{"formula": "Te3SeO8", "sg": "C2", "xc": "DFT-r2SCAN", "mean electronic dielectric constant ε_∞": 4.922, "directionally averaged long-wavelength refractive index": 2.219}
{"formula": "Ca2As3PN8", "sg": "P1", "xc": "DFT-r2SCAN", "mean electronic dielectric constant ε_∞": 4.567, "directionally averaged long-wavelength refractive index": 2.137}